r²SCAN+U+rVV10 predicts that CsKCo2Br6 [C2/c] has an electrons per atom (filled shells, Br 4p) of 5.6 and a band centre from the valence band top (filled shells, Br 4p) of -1.33 eV.
r2SCAN predicts that MgMnGe [P4/nmm] has an electrons per atom (filled shells, Mn 3d) of 5.7, a band centre from the Fermi level (filled shells, Mn 3d) of -3.07 eV, an electrons per atom (filled shells, Ge 4s) of 1.6, a band centre from the Fermi level (filled shells, Ge 4s) of -8.90 eV, an electrons per atom (filled shells, Ge 4p) of 4.0 and a band centre from the Fermi level (filled shells, Ge 4p) of -2.88 eV.
r2SCAN predicts that Ba4Rh3NbO12 [R-3m] has an electrons per atom (filled shells, O 2p) of 5.0 and a band centre from the Fermi level (filled shells, O 2p) of -3.50 eV.
r2SCAN gives BaIn(BO3)F2 [P63/m] an electrons per atom (filled shells, Ba 5p) of 5.9, a band centre from the valence band top (filled shells, Ba 5p) of -9.99 eV, an electrons per atom (filled shells, In 5s) of 0.5, a band centre from the valence band top (filled shells, In 5s) of -4.90 eV, an electrons per atom (filled shells, In 5p) of 0.7 and a band centre from the valence band top (filled shells, In 5p) of -3.35 eV.
r²SCAN+rVV10 gives CaPaBr6 [C2/m] an electrons per atom (filled shells, Pa 6d) of 2.2, an electrons per atom (filled shells, Pa 5f) of 1.8, a band centre from the valence band top (filled shells, Pa 5f) of -1.29 eV, an electrons per atom (filled shells, Br 4p) of 5.4 and a band centre from the valence band top (filled shells, Br 4p) of -3.35 eV.
r²SCAN+U predicts that Na2TlCeI6 [R3] has an electrons per atom (filled shells, I 5p) of 5.4 and a band centre from the valence band top (filled shells, I 5p) of -1.42 eV.
r2SCAN gives Ir6Zn5Sn [Immm] an electrons per atom (filled shells, Sn 5p) of 2.9 and a band centre from the Fermi level (filled shells, Sn 5p) of -4.94 eV.
r2SCAN predicts that Li2AgAl [F-43m] has an electrons per atom (filled shells, Ag 4d) of 9.8, a band centre from the Fermi level (filled shells, Ag 4d) of -5.29 eV, an electrons per atom (filled shells, Al 3p) of 2.9 and a band centre from the Fermi level (filled shells, Al 3p) of -2.00 eV.